{"formula": "Ca2RhIrO6", "sg": "C2/m", "xc": "r2SCAN", "mean atomic volume [A^3/atom]": 11.2}
{"formula": "Ca6RuO8", "sg": "Fm-3m", "xc": "r2SCAN", "mean atomic volume [A^3/atom]": 14.0}